Task: estimate the DFT (LDA) result for SrTiO₃ with the perovskite structure ((111) film at -1% biaxial strain, space group P-1, pseudocubic axes a ≤ b ≤ c) (remark: the same calculation in PBEsol on the r2SCAN+rVV10 structure missed its lab check).
Answer: optical permittivity along a 6.30, optical permittivity along b 6.30 and optical permittivity along c 6.32

Task: estimate the transition-state theory on r²SCAN+rVV10 with PBEsol's prefactor result for an isolated Cu adatom on Rh(111) covered with 0.25 ML of C (remark: not checked against measurements; the slab's magnetism may be an artefact; the added element's arrangement is assumed).
Answer: rate per path of hopping in the easiest direction (25 °C) 770000 s⁻¹, rate per path of hopping in the easiest direction (100 °C) 1.6e+07 s⁻¹, rate per path of hopping in the easiest direction (250 °C) 5.3e+08 s⁻¹ and rate per path of hopping in the easiest direction (400 °C) 3.6e+09 s⁻¹

Task: estimate the ωB97X-D3(BJ) result for the exchange reaction TiCl₄(g) + Zn(C₂H₅)₂(g) → Ti(C₂H₅)Cl₃(g) + Zn(C₂H₅)Cl(g).
Answer: reaction entropy at 298 K and 1 bar 16.5 J/(mol K) and zero-point contribution to the reaction enthalpy -1.1 kJ/mol

Task: estimate the ωB97X-D3(BJ) result for the reactant complex of the gas-phase abstraction Rh(Me-amd)(CO)2 + H → Rh(CH3NC(CH3)NCH2)(CO)2 + H2 (doublet; Me-amd: N,N'-dimethylacetamidinate).
Answer: entropy at 298 K and 1 bar relative to the separated reactants -104.9 J/(mol K), Rh-H distance (additional bond between the two reactants) 1.63 Å, Rh-H Mayer bond order (additional bond between the two reactants) 0.86, total Hirshfeld charge on the first reactant's atoms 0.12 e and net spin population on the first reactant's atoms 0.81

Task: estimate the ωB97M-V//r²SCAN+rVV10 result for the reaction Ti(hfac)4* → Ti vacancy + Ti(hfac)4(g) at a top Ti atom (originally bonded to 4 O and 2 F) on fluorinated anatase TiO2(101), with 10.3 F per nm² (1.16 nm² cell) (remark: not checked against measurements; crowded by its periodic images).
Answer: desorption energy of the etch product 2.44 eV

Task: estimate the DFT-r2SCAN result for Al on Zr's site next to interstitial H in HfZrO4 (space group Pc) (polar orthorhombic phase, Hf and Zr in alternate (001) planes, charge 0, C1 symmetry, local vibrational mode: the 2nd highest of 2 found about its light atoms, a bend or wag of H across its bond to O) (remark: further local modes may be missing).
Answer: share of the mode's kinetic energy (on the defect's H) 0.94 and share of the mode's kinetic energy (on an O 0.98 Å from the defect's H) 0.04

Q: What does DD-PBE0 give for a substitutional fluorine impurity (F_O) in amorphous In-Ga-Zn-O of composition In:Ga:Zn = 2:3:1 (at an O site originally bonded to Ga at 1.95 Å, Ga at 2.12 Å, In at 2.13 Å, In at 2.30 Å) (remark: a learned potential made the glass; not checked against measurements; one site in one model)?
A: The reaction energy of filling the O vacancy (negative if favourable) (from ½F2, charge 0 when empty and +1 when filled, Fermi level at the conduction band minimum) is -4.22 eV and the reaction energy of filling the O vacancy (negative if favourable) (from ½F2, charge +2 when empty and +1 when filled, Fermi level at the conduction band minimum) is -5.41 eV.

Task: estimate the r²SCAN+rVV10 result for a free-standing (112) film of 6 cation layers cut from tetragonal (P42/nmc) ZrO2 (indexed on a 3.6 × 3.6 × 5.2 Å cell, bare, held to its symmetry) (remark: not checked against measurements; keeps its phase only while its symmetry is held).
Answer: mean cation Bader charge in cation layer 1 (counted from the surface, mean of both faces) 2.60 e, mean cation Bader charge in cation layer 2 (counted from the surface, mean of both faces) 2.68 e and mean cation Bader charge in cation layer 3 (counted from the surface, mean of both faces) 2.69 e

Task: estimate the DFT-r2SCAN result for a Zn atom (neighbours O at 1.93, 2.00, 2.02, 2.07 and 2.48 Å; nearest metal Zn at 2.98 Å) in amorphous In-Ga-Zn oxide (In:Ga:Zn = 4:2:3) (defect-free, quenched sample 5) (remark: not checked against measurements; a learned potential made the glass).
Answer: initial-state Zn 1s binding-energy shift (relative to its element's mean in the defect-free film) -0.08 eV

Q: What does DFT-r2SCAN give for oxygen vacancy near the a-SiO₂/a-InGaZnO₄ interface (4.3 Å into the amorphous InGaZnO4 from interface 2, at a site bonded to 4 Zn) (remark: one site in one model; a nearby site is lower; a lower state of another sort isn't counted; includes a wider rearrangement of the stack; not converged with the cell's size; a lower structure may be missing; the same calculation in HSE06 missed its lab check)?
A: The effective correlation energy U (charge +1) is -1.80 eV.

Q: What does DFT-r2SCAN give for crystalline germanium (Fd-3m) with 3.4×10²⁰ cm⁻³ of antimony impurities occupying 0.781% of the lattice sites (periodic array of neutral dopants, at the undoped r2SCAN lattice, no spin-orbit coupling, conduction band edge taken at L) (remark: not checked against measurements; the sampled k-points may miss some valleys)?
A: The Fermi level above the conduction band edge is 0.290 eV.

Q: What does TASK give for V_O defect in the interface region of GeO₂ on Ge(001) (4.9 Å into the amorphous GeO2 from interface 2, at a site bonded to 2 Ge) (remark: one site in one model; shallow levels aren't counted)?
A: The stable charge with the Fermi level at the VBM of Ge is 0.00 e and the stable charge with the Fermi level at the CBM of Ge is -2 e.

Task: estimate the transition-state theory on r²SCAN+rVV10 result for one adsorbed Au atom on an Pt(111) substrate (remark: this method missed its lab check on barriers; the program warned about an electronic state).
Answer: rate per path of hopping in the easiest direction (25 °C) 3.5e+08 s⁻¹, rate per path of hopping in the easiest direction (100 °C) 1.9e+09 s⁻¹, rate per path of hopping in the easiest direction (250 °C) 1.3e+10 s⁻¹ and rate per path of hopping in the easiest direction (400 °C) 3.7e+10 s⁻¹

Q: What does DFT-r2SCAN give for an O atom (bonded to 3 In at 2.03 to 2.08 Å) in In-Ga-Zn oxide (amorphous, 3:1:2 metal atomic ratio) (defect-free, quenched sample 3) (remark: such values missed their lab check; a learned potential made the glass)?
A: The quadrupole coupling C_Q of ¹⁷O is 4.84 MHz and the field-gradient asymmetry η is 0.41.

Q: What does non-spin-polarized r²SCAN+rVV10//rev-vdW-DF2 in VASP give for the reaction CCCHCCF* → CCCHCC* + F* on θ-CuAl2(001) (remark: the same calculation in rev-vdW-DF2 missed its lab check; these minima needn't be the lowest)?
A: The forward barrier from the local minimum just before the transition state is 0.297 eV and the reverse barrier from the local minimum just after the transition state is 1.932 eV.

Task: estimate the B2GP-PLYP-D3(BJ)//ωB97X-D3(BJ) result for CF₃⁻ formation from gaseous CF₃NO by electron-induced dipolar dissociation with loss of NO⁺ (parent molecule: trifluoronitrosomethane) (remark: not checked against measurements).
Answer: thermochemical threshold energy at 0 K 9.19 eV

Q: What does r²SCAN+rVV10 give for a C atom (bonded to 3 H and C; one of 3 alike) of intact adsorbed tBuNH2 on clean Si(100)-p(2×2) surface with asymmetric dimers (coverage 0.85 per nm²)?
A: The bond length C-H is 1.09 Å, the bond length C-C is 1.52 Å and the height above the adsorbate-free surface's top heavy atom is 2.8 Å.

Q: What does DFT-r2SCAN give for Ga_i in amorphous Si₄O₅N₂ (charge 0, mean over cells) (remark: a learned potential made the glass; charge or spin leaves the guest in some cells)?
A: The Bader charge of Ga (at the start of migration) is 0.93 e, the net spin moment (at the start of migration) is 1 μB, the distance from Ga to its nearest atom (at the start of migration) is 1.88 Å and the strain energy of the glass (at the start of migration) is 4.60 eV.

Task: estimate the rev-vdW-DF2 with spin-orbit coupling result for a 5-layer stack of WSe2 in AbA CaC BcB AbA BaB stacking (sites lettered from the bottom, anions in capitals) (remark: not checked against measurements).
Answer: valence band maximum relative to the vacuum above (at K) -4.926 eV, share of the valence band maximum on layer 1 from the bottom 99 %, share of the valence band maximum on layer 2 from the bottom 1 %, share of the valence band maximum on layer 3 from the bottom 0.00 %, share of the valence band maximum on layer 4 from the bottom 0.00 % and share of the valence band maximum on layer 5 from the bottom 0.00 %

Task: estimate the DFT-r2SCAN result for N on O's site in monoclinic HfO2 (space group P21/c) (on the O site with 3 Hf neighbours at a mean 2.08 Å, net spin 1 μB at charge +6 and 0 μB at charge +5, in a metastable form at charge +5) (remark: it has rearranged away from the named sites; an unsure charge correction; one charge would lose its carrier to a band; such values missed their lab check).
Answer: effective phonon energy (charge +6, along the +6/+5 configuration coordinate) 27 meV, relaxation energy (charge +5, from the geometry of charge +6) 1.77 eV, Huang Rhys factor (charge +5, from the geometry of charge +6) 48, effective phonon energy (charge +5, along the +6/+5 configuration coordinate) 34 meV and emission width at 0 K (electron capture at charge +6) 0.59 eV

Q: What does RPBE on r²SCAN geometries give for copper incorporated on the titanium sublattice in Ti₂CN (space group I4₁/amd, #141) (an ordered alloy) (remark: not checked against measurements)?
A: The solution energy (against bulk Cu and bulk Ti) is 5.10 eV.

Q: What does self-consistent HSE06 on r²SCAN+rVV10 geometries give for (0001)-oriented wurtzite-type AlN between Ti(0001) electrodes at zero bias (8 cation planes thick, hcp Ti strained to fit the film, single domain) (remark: not checked against measurements; the electrode is strained by up to 5.9%; an interface reacted; a hybrid is unreliable in the metal)?
A: The out-of-plane electric field in the film (negative if it opposes the polarization) is 6.4 MV/cm.

Q: What does HISS give for a regular Si-Si bond with added H near the interface of nitrided SiO2 on Si(001) (1.2 Å into the Si from interface 1) (remark: one site in one model; the same calculation in HSE06 missed its lab check)?
A: The transition level above valence band of Si (+1/-1) is 1.09 eV.

Q: What does LAK on r²SCAN geometries give for an O atom (bonded to 2 In and 1 Zn at 1.96 to 2.08 Å) in amorphous In-Ga-Zn oxide (In:Ga:Zn = 1:1:4) (defect-free, quenched sample 4) (remark: such values missed their lab check; a learned potential made the glass)?
A: The quadrupole coupling C_Q of ¹⁷O is 5.40 MHz.

Q: What does scalar-relativistic r²SCAN give for the Zr–Ru pair (neutral atoms, isolated) (lowest electronic state found, positive if the Ru end is positive)?
A: The dipole moment (1.3 Å apart) is -1.58 D, the dipole moment (1.4 Å apart) is -1.36 D, the dipole moment (1.5 Å apart) is -1.32 D, the dipole moment (1.6 Å apart) is -1.34 D, the dipole moment (1.8 Å apart) is -1.26 D and the dipole moment (2 Å apart) is -1.37 D.

Q: What does optB88-vdW//rev-vdW-DF2 give for the step with initial state CF* and final state C* + F* on Ru (0001) (remark: not checked against measurements)?
A: The reaction energy (each species adsorbed separately) is -0.36 eV.

Task: estimate the DFT-r2SCAN result for interstitial N paired with Zn substituting for Cu in Cu (space group Fm3̄m, #225) (108-site supercell, 4.02 Å apart, sharing 1 host neighbour, N beside 6 Cu) (remark: not checked against measurements).
Answer: binding energy (positive if they attract) 0.006 eV

Task: estimate the HSE06 on r²SCAN+rVV10 geometries result for antipolar orthorhombic Hf₀.₅Zr₀.₅O₂ (space group Pbca) in which yttrium and gadolinium substitute for 6.25% and 6.25% of the cations, respectively, and 3.12% of the oxygen sites are left empty to compensate (stress-free, one quasi-random Hf14Zr14Y2Gd2O62 cell) (remark: not checked against measurements; 4f levels left out).
Answer: calculated band gap (counting any defect levels) 5.29 eV

Task: estimate the r²SCAN+rVV10 result for Ru(EtCp)2 adsorbed on bare Ir(111) (coverage 0.98 per nm², intact) (remark: partly dissociated, with a bond stretched by over 18%; at best metastable, as a reacted form is lower in r2SCAN+rVV10).
Answer: net Bader charge on the adsorbate 0.31 e and work function change on adsorption -2.25 eV

Q: What does HSE06 on r²SCAN geometries give for an O atom (bonded to 4 In; 3.48 Å from the defect) at interstitial H (charge -1; as a hydroxyl; nearest metals In at 2.5 Å, In at 2.6 Å, In at 2.6 Å, In at 2.7 Å and In at 3.0 Å) in non-crystalline In-Zn oxide of metal composition In:Zn = 5:1 (remark: such values missed their lab check; a learned potential made the glass; it may ionize in a larger cell; metals trap two of the electrons, and in HSE06 such forms are almost never as stable as charge +1; includes a lasting rearrangement of the glass)?
A: The quadrupole coupling C_Q of ¹⁷O is -1.98 MHz.

Task: estimate the r²SCAN+rVV10//rev-vdW-DF2 result for SiHOH adsorbed on Si-terminated Mo3Si(110) (remark: the same calculation in rev-vdW-DF2 missed its lab check; some starts fell apart, so it may be short-lived).
Answer: formation energy (against H2O(g), SiH4(g) and H2(g)) -1.85 eV

Task: estimate the DFT-r2SCAN result for the Σ15 (5-12)[11-2] symmetric tilt grain boundary in fluorite NiSi2 (remark: not checked against measurements).
Answer: work of separation to the crystal's plain, relaxed faces 1.97 J/m² and work of cleaving the perfect crystal on the boundary's planes 3.02 J/m²